{"compound": "Fr₅CuO₂Te", "space_group": "P4/mmm, #123", "system": "(110) in-plane biaxial strain of -3%, no out-of-plane cell relaxation", "method": "DFT-HSE06", "remark": "without LO-TO splitting", "maximum zone-center phonon frequency (no LO-TO splitting) [cm^-1]": 625}
{"compound": "ordered In₀.₅Al₀.₅Zr₃", "space_group": "P4/mmm, #123", "method": "PET-OMat-S (machine-learned potential)", "average volume per atom [Å3/atom]": 21.7}
{"compound": "LiBeAs", "space_group": "P4/nmm", "system": "+1.5% biaxial strain in the (100) plane", "method": "GW (G0W0 from PBE)", "calculated bandgap [eV]": 1.57}
{"compound": "GaSiO₃", "space_group": "P-31m, #162", "method": "DFT-r2SCAN", "E_f [eV atom⁻¹]": -2.46}
{"compound": "Au₃Cu₅", "space_group": "Cmmm, #65", "system": "-2.4% (001) biaxial strain", "method": "MACE-MPA-0 (machine-learned potential)", "average volume per atom [Å3/atom]": 14.2}
{"compound": "ordered ZnSiPSb₀.₅As₀.₅", "space_group": "C2, #5", "method": "DFT-HSE06", "calculated bandgap [eV]": 1.55}
{"compound": "Na2HgSnSe2S2", "space_group": "C2", "method": "DFT-r2SCAN", "E_f [eV atom⁻¹]": -0.78}
{"compound": "ScSn", "space_group": "Cmcm, #63", "method": "LAK", "average volume per atom [Å3/atom]": 24.6}